Calculated properties

rev-vdW-DF2 run on Sn4SSe3 [Pm], -1% uniaxial strain along [001] finished: average electron effective mass = 0.19 m₀
DFT (r2SCAN) run on LuAg2GaO4 [P-1], atomic ordering with P-1 symmetry finished: average electron effective mass = 0.41 m₀
DFT-PBE run on NaLiBa2As2 [P-62m] finished: average electron effective mass = 0.19 m₀
DFT-PBEsol run on Rb3Sb2Cl9 [P321], fixed Cs3Sb2Cl9 cell finished: average electron effective mass = 0.92 m₀
DFT-PBE run on zabuyelite (dilithium carbonate) finished: average electron effective mass = 1.86 m₀
DFT-PBE run on Al10P8SbAs [Pm] (remark: doubtful) finished: average electron effective mass = 0.33 m₀
PBE+D3(BJ) run on Ga3Se2S [Cm] finished: average electron effective mass = 0.14 m₀
MS2 run on NiH2O2, nanosheet finished: average electron effective mass = 0.69 m₀